Computed values

crystal & symmetry & functional & result \\
\hline
intermetallic Ir3Pt & P4/mmm, #123 & HSE06 & density of electronic states g(E) within roughly 0.2 eV on either side of the Fermi level 0.806 states/eV per atom; ⟨v_F⟩ 6.379 10⁵ m/s \\
SrMoNiP2 & I-4m2 & HISS & density of electronic states g(E) within roughly 0.4 eV on either side of the Fermi level 0.334 states/eV per atom \\